{"compound": "PtPdGeSi", "space_group": "Pmc21", "system": "(110) surface, 9.3 Å film", "method": "vdW-DF-C09", "density of states within about 0.2 eV of the Fermi energy [states/eV per atom]": 0.354}
{"compound": "ZnPtAs2", "space_group": "R3m", "system": "(11-20)-oriented surface, film 8.2 angstroms in thickness", "method": "GGA-PBE", "density of states within about 0.2 eV of the Fermi energy [states/eV per atom]": 0.336}
{"compound": "θ-TaN", "space_group": "P-6m2", "system": "(11-20)-oriented surface, film 8.8 angstroms in thickness", "method": "WC", "density of states within about 0.2 eV of the Fermi energy [states/eV per atom]": 0.499}
{"compound": "TaMoS4", "space_group": "Cm", "system": "sheet, 1 layer", "method": "PBE+D3(BJ)", "density of states within about 0.2 eV of the Fermi energy [states/eV per atom]": 0.445}
{"compound": "bcc Ra", "system": "(110)-oriented surface, film 17.9 angstroms in thickness", "method": "LDA", "density of states within about 0.2 eV of the Fermi energy [states/eV per atom]": 1.058}
{"compound": "HfP", "space_group": "Fm-3m", "system": "(001)-oriented surface, film 13.1 angstroms in thickness", "method": "GGA-PBE", "density of states within about 0.2 eV of the Fermi energy [states/eV per atom]": 0.483}
{"compound": "ZnAl3C3", "space_group": "R3m", "system": "(11-20)-oriented surface, film 5.1 angstroms in thickness", "method": "GGA-PBEsol", "density of states within about 0.2 eV of the Fermi energy [states/eV per atom]": 0.168}
{"compound": "Mo", "system": "(001)-oriented surface, film 11.0 angstroms in thickness", "method": "r²SCAN", "density of states within about 0.2 eV of the Fermi energy [states/eV per atom]": 0.899}
{"compound": "Tc", "space_group": "Fm-3m", "system": "(001) surface, 3.9 Å film", "method": "GGA-PBE", "density of states within about 0.2 eV of the Fermi energy [states/eV per atom]": 1.283}
{"compound": "B2 CoFe", "space_group": "Pm-3m", "system": "(110)-oriented surface, film 11.9 angstroms in thickness", "method": "LDA", "density of states within about 0.2 eV of the Fermi energy [states/eV per atom]": 0.739, "spin polarisation near the Fermi level [%]": -55.23, "maximum local spin moment [Bohr magnetons]": 2.828}
{"compound": "Cr3Te2Se", "space_group": "P-6m2", "method": "GGA-PBE", "density of states within about 0.2 eV of the Fermi energy [states/eV per atom]": 0.375, "spin polarisation near the Fermi level [%]": 77.93, "maximum local spin moment [Bohr magnetons]": 4.273}
{"compound": "HfZr2TiN2", "space_group": "Amm2", "system": "(010)-oriented surface, film 3.8 angstroms in thickness", "method": "vdW-DF-C09", "density of states within about 0.2 eV of the Fermi energy [states/eV per atom]": 0.951}
{"compound": "Ni4GeSi", "system": "(010) film, about 10 Å thick (on the ordered crystal's own axes), with Sn for the outermost Ge", "method": "GGA-PBEsol", "density of states within about 0.2 eV of the Fermi energy [states/eV per atom]": 0.631}
{"compound": "MoReSe4", "space_group": "Cm", "method": "optB88-vdW", "density of states within about 0.2 eV of the Fermi energy [states/eV per atom]": 0.416}
{"compound": "Ru2Ni2Cu", "space_group": "C2/m", "system": "(001) surface, 5.4 Å film", "method": "GGA-PBE", "density of states within about 0.2 eV of the Fermi energy [states/eV per atom]": 2.210}
{"compound": "AgCu4Al5", "space_group": "Cm", "method": "r²SCAN", "density of states within about 0.2 eV of the Fermi energy [states/eV per atom]": 0.206}